Calculations on Cu2OsTaO6 (copper osmium tantalum oxide) (R-3) with r2SCAN+U yield a net magnetisation per magnetic atom with non-collinear spins allowed of 0.00 μB.